First-principles data

bare cobalt(0001), reaction Ru(EtCp)2 → Ru(EtCp)* + EtCp* (Ru(EtCp)2 = bis(ethylcyclopentadienyl)ruthenium) at a full inhibitor layer of aniline (bound by aniline → C6H6N* + ½ H2; 2.0 per nm²), less one molecule per cell,, 1.47 nm² supercell | rev-vdW-DF2//r2SCAN+rVV10 (remark: not checked against measurements; from a constrained structure, not a true saddle; the top may be a constrained point on the way into the layer) | apparent activation energy relative to the separated reactants: -0.32 eV | ΔE‡ (from the adsorbed state): 0.55 eV | shift of the transition-state energy by the inhibitor, inhibited less uninhibited surface, each at its best site: 0.07 eV
hexagonal La2O3, aluminum replacing lanthanum, μ_tot(q = 0) = 0 μB, μ_tot(q = -1) = 1 μB | HISS (remark: depends on the cell's size; from an extrapolated curve; such values missed their lab check) | relaxation energy in charge state -1, from the equilibrium geometry of charge state 0: 0.94 eV | SHR in charge state -1, from the geometry of charge state 0: 28
MoF6 surface species on a Mo3Si(110) slab with silicon termination | RPBE//rev-vdW-DF2 (remark: the same calculation in rev-vdW-DF2 missed its lab check on binding energies) | harmonic Gibbs free energy of adsorption at 10 Pa and 200 °C: -0.12 eV | harmonic Gibbs free energy of adsorption at 10 Pa and 300 °C: 0.11 eV | harmonic Gibbs free energy of adsorption at 10 Pa and 400 °C: 0.33 eV
amorphous SiO2 on amorphous InGaZnO4, O atom (bonded to 1 H at 0.97 Å, 1 Zn at 2.21 Å and 2 In at 2.25 to 2.27 Å; bonded to the added H; 1.8 Å into the amorphous InGaZnO4 from the interface) at an O vacancy with added H (charge +2; spin moment 1 μB; 1.4 Å into the amorphous InGaZnO4 from the interface) in a stack | r2SCAN ΔSCF on HSE06 geometries (remark: atoms' shifts narrowly missed their lab check; one small model of the interface; the mean of any spin-split line; includes a wider rearrangement of the stack; atoms move off their sites; the passivant doesn't stay bonded at the defect) | O 1s XPS peak shift toward higher binding energy from the average position inside the amorphous InGaZnO4 before the defect is introduced: 2.18 eV
O-vacancy defect near the interface of an amorphous HfO2 film on amorphous Al2O3, 0.9 Å into the amorphous HfO2 from interface 1, total charge +2, reaction: H in the O vacancy + H on a nearby anion → the vacancy + H2 | HISS (remark: one path at one site in one model; may include a change elsewhere in the stack; the products have a lower arrangement; not checked against measurements) | barrier height for the reverse reaction: 0.53 eV | reaction energy ΔEr (EFS − EIS): 0.85 eV
vacant O site in amorphous In–Ga–Zn oxide (In:Ga:Zn = 10:1:1), 177-atom model no. 3 | DD-PBE0 + transition-state theory with r2SCAN prefactors (remark: a learned potential made the glass; not checked against measurements; corrected for the glass's own relaxation) | log₁₀ Dq (cm² s⁻¹), q = +2, at 100 °C: -19.9 | log₁₀ Dq (cm² s⁻¹), q = +2, at 200 °C: -15.7 | log₁₀ Dq (cm² s⁻¹), q = +2, at 300 °C: -13.1 | log₁₀ Dq (cm² s⁻¹), q = +2, at 400 °C: -11.4
amorphous 1:4:1 indium-gallium-zinc oxide, Ga atom (bonded to 5 O; 3.44 Å from the defect) at interstitial H (charge -1; as H on metal; nearest metals Zn at 1.6 Å, Ga at 1.8 Å, Ga at 2.7 Å, Ga at 3.4 Å and Ga at 3.4 Å) | LAK on r2SCAN geometries (remark: such values missed their lab check; a learned potential made the glass; usually not the lowest form at this charge) | ⁷¹Ga quadrupole coupling C_Q (eQV_zz/h): 11.7 MHz
Si(111) with each topmost Si atom capped by a single H, band of the skeletal bend at N bonded to two C and Hf (mixed with the skeletal bend at Hf bonded to three N and Si; 3 modes per cell) at the reacting site after the step Si-H* + Hf(NEtMe)4 → Si-Hf(NEtMe)3* + HNEtMe, cell area 1.2 nm² | r2SCAN+rVV10 (remark: the product may have lower forms) | lowest harmonic frequency in the band: 415 cm^-1 | ω_harm (highest mode of the band): 423 cm^-1
amorphous Si3N4 film surface with NH2 and NH site densities of 4.3 and 4.3 nm⁻², respectively, reaction [CHO2]* + MoCl5 → Cl* + [CHO2]MoCl4 at a full inhibitor layer of HCOOH (bound by HCOOH + NH2* → CHO2* + NH3; 4.3 per nm²), 1.16 nm² surface unit cell, gas-phase pressure of 10 Pa | transition-state theory on HSE06-D3(BJ)//r2SCAN+rVV10 (remark: not checked against measurements; its edge-sharing tetrahedra may be unusually reactive; one patch of a glass that a learned potential made; the slab has a lower form; with estimated vibrations) | log10 of the net turnover frequency in s⁻¹ at 250 °C, neglecting competing reactions: -11.7 | log10 of the net turnover frequency in s⁻¹ at 400 °C, neglecting competing reactions: -9.2 | log10 of the net turnover frequency in s⁻¹ at 550 °C, neglecting competing reactions: -7.6
monoclinic (P21/c) ZrO2 with Si on 6.25% of the cation sites and uncompensated vacancies on 1.56% of the O sites, stress-free, one quasi-random Zr30Si2O63 cell | r2SCAN+rVV10 (remark: not checked against measurements) | energy relative to the polar o-phase (Pca2_1): -25.4 meV per formula unit
polar orthorhombic (Pca21) ZrO2 with Si on 3.12% of the cation sites and uncompensated vacancies on 3.12% of the O sites, stress-free, one quasi-random Zr31SiO62 cell, uniform polarization reversal with the polar and spacer layers swapping roles | HSE06 on r2SCAN+rVV10 geometries (remark: not checked against measurements) | barrier height for polarization switching: 40.2 meV per formula unit
Li on the Zn site at the 180° domain boundary on the (10-10) plane in wurtzite ZnO, zigzag IDB*, defect charge -1 e, 1 defect/101 Å² of domain wall, wall constrained to stay flat while moving | r2SCAN+rVV10 (remark: not checked against measurements) | DW migration barrier, defect-free, same wall area: 1.500 eV
the reaction CH3NC(CH2)N* → CH2NC(CH2)N* + H* on Si-terminated NiSi2(111) | r2SCAN+rVV10//rev-vdW-DF2 (remark: the same calculation in rev-vdW-DF2 missed its lab check) | ETS − EIS, with the adsorbed reactant as initial state: 1.30 eV
one Cr atom on free-standing monolayer 1H-WSe2 with O in place of one Se of the upper face, at the transition state for passing through | r2SCAN+rVV10 | energy penalty for distorting the sheet: 5.66 eV
the reaction Ru(EtCp)(dmpd)* → Ru(cyclo[C(CHCH3)CHCHCHCH])(dmpd)* + H* on Ru(0001) precovered with 7.5 O per nm², 1.59 nm² cell, dmpd: 2,4-dimethylpentadienyl | harmonic transition-state theory on optB88-vdW//rev-vdW-DF2 (remark: the same calculation in rev-vdW-DF2 missed its lab check on clean surfaces' barriers; the barrier may be too high, as the path starts above the reactants' lowest state; may be too fast, as any rise to the separated fragments isn't counted) | log10(kf/s⁻¹) at 200 °C: 4.0 | log10(kf/s⁻¹) at 300 °C: 5.6 | log10(kf/s⁻¹) at 400 °C: 6.7
CH3CH(CH2)CH3 group transfer from adsorbed Al(CH3CH(CH2)CH3)Cl2 to the Al-terminated RuAl(100) surface leaving adsorbed AlCl2 | harmonic transition-state theory on RPBE//rev-vdW-DF2 | log10(kf/s⁻¹) at 200 °C: 1.9 | log10(kf/s⁻¹) at 300 °C: 3.9 | log10(kf/s⁻¹) at 400 °C: 5.3 | log10 of the reverse reaction rate per site in s⁻¹ at unit coverages and 300 °C: 7.5 | log10 of the reactive uptake coefficient per gas-surface collision at T = 300 °C: -4.5
the aqueous cleavage of the Si-Si bond of SiH(OSiH3)2-SiH3 (a cluster model of silicon's native oxide) by water, 3 further explicit waters, in pure water, associative path | LC-ωPBE-D3(BJ)/SMD//B3LYP-D4 (remark: this method missed its lab check) | effective activation Gibbs energy at 25 °C (maximum rise above the lowest preceding minimum, reactants included): 112.3 kJ/mol | log10 of the per-bond transition state theory rate in s⁻¹ at 25 °C in pure H2O: -6.9
gas-phase reaction SiCl3(SH) → SiCl3 + SH | CCSD(T)//PBE0-D3(BJ) (remark: not checked against measurements) | enthalpy of bond dissociation at 298 K: 370.8 kJ/mol
gaseous IrO4, name: iridium tetroxide | ωB97M-V without VV10//ωB97X-D3(BJ) (remark: not checked against measurements) | static electronic polarizability (αxx + αyy + αzz)/3: 7.68 Å³
SrPt2As2 [P4/nmm], r2SCAN structure | LAK | average Fermi velocity: 5.59 ×10⁵ m/s
W [No. 229], tin replacing tungsten at the pure screw (1/2)⟨111⟩ dislocation, 1/2⟨111⟩ dislocation, line along ⟨111⟩, one defect every 8.2 Å along the dislocation | RPBE on PBEsol geometries (remark: the same calculation in r2SCAN missed its lab check) | binding energy to the dislocation (positive = attractive): 0.80 eV
aqueous-phase ligand substitution ([TaO(OH)4(H2O)]⁻ + Cl⁻ + H⁺ ⇄ [TaOCl(OH)3(H2O)]⁻ + H2O) | ωB97M-V/SMD//B3LYP-D4 with 12 explicit outer waters (remark: not checked against measurements, and ωB97M-V/SMD's mean absolute error on binding constants is 1.8 log units) | log K value for the reaction at 25 °C: 3.7 | standard Gibbs free energy of reaction at 25 °C: -21.1 kJ/mol
gas-phase dissociative electron attachment e⁻ + CH3C≡CH → CH2C≡CH + H⁻, parent molecule: propyne | ωB97M-V//ωB97X-D3(BJ) (remark: not checked against measurements) | thermodynamic threshold (T = 0 K): 3.09 eV
bare (-111) surface of monoclinic HfO2, Si atom (in H6NSi2; bonded to 3 H and N; one of 2 alike) of reacted trisilylamine (split into SiH3 (on O) and H6NSi2 (on Hf)), adsorbed at an areal density of 0.76/nm² | PBEsol ΔSCF on r2SCAN+rVV10 geometries (remark: its lab check passed, but had no case like this; other products may be lower) | Si 2p3/2 BE (vs. E_vac of the adsorbate-free surface, one-point calibration to experiment): 105.93 eV